Simulation summary

| compound | space group | system | functional | result |
|---|---|---|---|---|
| Be2GeSiP4 | I-4 | P-site Sn, sublattice concentration 1/16 | HSE | calculated widest gap near the Fermi level 0.339 eV; calculated gap between filled and empty levels 0.000 eV |
| ZnBF5 | C2/c | Zn-site Ga, sublattice concentration 1/4 | RS-DDH | calculated widest gap near the Fermi level 5.097 eV; calculated gap between filled and empty levels 4.817 eV; net spin moment of the cell 1 μB; largest spin moment on one atom 0.313 μB |